compound, symmetry, system, theory, remark, result
"β-Si3N4(0001) with 6.0 OH and 6.0 NH per nm², carrying the product of Ru(dmbd)(CO)3 → Ru(dmbd)(CO)2* + CO", -, "reaction Ru(dmbd)(CO)2* + H2 → Ru(dmbd)(CO)2(H2) (which leaves the surface), 1.50 nm² cell", optB88-vdW//r²SCAN+rVV10, not checked against measurements; the saddle may be that of another motion; the slab has a lower form, activation barrier from the adsorbed state 0.48 eV; E_TS − E(separated reactants) 0.37 eV
orthorhombic CoNbSi, "Pnma, orthorhombic", "r2SCAN structure, axes b < a < c", HSE06 + Boltzmann transport with a constant mean free path, not checked against measurements, "three-axis average of the transverse orbital MR at a field-mean free path product of 100 T nm 1.6 %; three-axis average of the transverse orbital MR at a field-mean free path product of 1000 T nm 58 %; orbital Δρ/ρ (B ∥ I, three-axis average, Bℓ = 100 T nm) 0.55 %; orbital Δρ/ρ (B ∥ I, three-axis average, Bℓ = 1000 T nm) 15 %"
"hydroxylated α-cristobalite SiO2(101) (single silanols, 4.9 OH/nm²)", -, "band of the rock of CH3 bonded to N (mixed with the antisymmetric deformation of CH3 bonded to N; N-C stretch of CH3 bonded to N; the highest in wavenumber of 3 such; one mode per cell) at the reacting site after the step O-Hf(C5H5)(NMe2)2* → O-HfH(C5H5)(NMe2)* + MeN=CH2 (earlier: HfCp(NMe2)3 binds at O-H and loses NMe2 as HNMe2), 1.6 nm² cell", rev-vdW-DF2, such values missed their lab check in r2SCAN+rVV10; the product may have lower forms, harm. freq. 1247 cm⁻¹
monoclinic (P21/c) Hf0.5Zr0.5O2 with Ge on 6.25% of the cation sites, -, "clamped to the polar phase's (001) plane at -2% biaxial strain, in its own lowest orientation, one quasi-random Hf15Zr15Ge2O64 cell", r²SCAN+rVV10, -, average Bader charge of Ge 2.53 e; average Bader charge of Hf 2.71 e; average Bader charge of Zr 2.68 e; average Bader charge of O -1.34 e
oxygen vacancy in an O-excess (1.8 nm⁻²) stack of amorphous SiO2 between Mo(110) electrodes, -, "5.6 Å from the electrode's outer plane at interface 1, in the amorphous SiO2, at a site bonded to 2 Si, 8.9×10¹³ per cm²", LAK, one site in one model; includes a wider rearrangement of the stack; not checked against measurements, "defect formation energy at the electrode Fermi level, referenced to O2 molecules 5.60 eV; O scavenging energy with the electrode interior taking up this site's O interstitially (negative = energy gain) 4.58 eV; ΔE for O transfer from this site to the nearest interface (negative = exothermic) 1.54 eV"
the reaction cyclo[C(CH3)CH2CH2CHCH]* → MeCpH* + H* on Sc/Si-terminated ScSi(010) (axes c < a < b), -, MeCpH: 1-methylcyclopentadiene, RPBE//rev-vdW-DF2, not checked against measurements; the program warned about an electronic state, reaction energy for separately adsorbed reactants and products 0.31 eV
cubic cobalt disilicide, "Fm-3m, cubic", Ti_Si, DFT-r2SCAN, not checked against measurements, "relative formation energy of Ti (most stable site = 0) under extreme Co-rich conditions, at which a native defect forms at no energy cost 0.73 eV; relative formation energy of Ti (most stable site = 0) under extreme Si-rich conditions, at which a native defect forms at no energy cost 1.20 eV; E_f − E_f,min for Ti sites at mid-range chemical potentials 0.96 eV"
"single Zn atom on unsupported graphene with a six-carbon hole (one ring) functionalized with F, one per rim atom on all 6 rim atoms", -, -, rev-vdW-DF2 on r²SCAN+rVV10 geometries, the same calculation in r2SCAN+rVV10 missed its lab check, transition-state energy for penetration relative to the free atom 3.45 eV; relative energy of the pass-through transition state (zero: adatom on pristine sheet) 3.58 eV
the reaction hfac* + NH3* → Hhfac* + NH2* on Ir(111), -, "Hhfac: hexafluoroacetylacetone (enol), hfac: hexafluoroacetylacetonate", rev-vdW-DF2, not checked against measurements, reaction energy for separately adsorbed reactants and products 0.27 eV
"Br adsorbed on clean Cu(110), coverage 1.4 nm⁻²", -, 0.72 nm² cell, r²SCAN+rVV10, this method missed its lab check on level shifts, surface work function 4.96 eV; ΔΦ relative to the unmodified surface 0.42 eV
gas-phase reaction CuI2 → CuI + I, -, -, PBE0-D3(BJ), spin-orbit coupling is treated only roughly, "BDE_298 178.5 kJ/mol; entropy of reaction, ΔS_rxn (T = 298 K, P = 1 bar) 120 J/(mol K)"
"hydroxylated monoclinic ZrO2(-111), with 4.5 bridging OH per nm²", -, "reaction O-Hf(C5H5)(NMe2)2* + H2O → O-Hf(C5H5)(NMe2)(OH)* + HNMe2 (co-reactant's ligand exchange; following O-H* + HfCp(NMe2)3 → O-Hf(C5H5)(NMe2)2* + HNMe2; the grafted Hf is bonded to two O of the surface), 1.33 nm² cell", rev-vdW-DF2//r²SCAN+rVV10, r2SCAN+rVV10 missed its lab check on barriers; a higher saddle may lie on the way; the barrier may be largely the molecule's release from another site, "activation energy from the adsorbed state 0.80 eV; saddle-point energy relative to the separated reactants -0.30 eV; reverse activation barrier measured from the adsorbed final state 1.03 eV; E_a,overall incl. desorption (largest energy increase from any state to a later one) 0.86 eV"
subsurface interstitial H under the Al/Rh-terminated RhAl(110) surface, -, "1.3 H atoms/nm², most stable site up to 2.15 Å deep", rev-vdW-DF2, -, "lowest of the three vibrational frequencies of H (host atoms fixed) 867 cm⁻¹; intermediate frequency among the three frozen-host vibrational modes of the hydrogen atom 1043 cm⁻¹; H vibrational frequency (highest of three modes, frozen lattice) 1268 cm⁻¹"
[MoO2(C6H6O7)(OH)]− in water, -, "distorted octahedral, singlet, ligand bound by 1 alcohol O and 2 carboxyl O, protonated at carboxyl O ×2; ligand, in any protonation state: citrate", ωB97M-V/SMD//B3LYP-D4 with no outer waters, -, highest occupied molecular orbital (HOMO) energy -10.112 eV; LUMO eigenvalue (state may have diffuse character) 0.318 eV; solvation free energy (continuum model) -268.1 kJ/mol; μ (center-of-mass origin) 6.92 D
diamond cubic Si, Fd-3m, "B on Si's site next to interstitial Si, in its lowest form at each charge", DFT-r2SCAN, -, "defect relaxation volume in charge state -1 at E_F = E_VBM 0.7 Å³; relaxation volume for q = -1, E_F at the CBM 3.5 Å³; lowest (most negative or least positive) strain derivative of the formation energy among defect orientations, (001) biaxial tension, charge state -1, Fermi level at the valence band maximum -41 meV/%; upper bound over defect orientations of the formation energy change per unit tensile biaxial strain in the (001) plane, charge -1, Fermi level at VBM 12 meV/%; minimum ∂E_form/∂ε over orientations, uniaxial tension along [110] with lateral relaxation, charge state -1, Fermi level at E_v -111 meV/%; maximum strain derivative of the defect formation energy over orientations, uniaxial tension along [110], charge state -1, Fermi level at the VBM 73 meV/%"
the reaction MoO2Br2* → MoO2Br* + Br* on Si-terminated hexagonal MoSi2(10-11), -, -, r²SCAN+rVV10//rev-vdW-DF2, the same calculation in rev-vdW-DF2 missed its lab check, "forward barrier E_a,fwd, referenced to the adsorbed reactant 0.04 eV; apparent activation barrier, referenced to the gas-phase reactant -3.84 eV"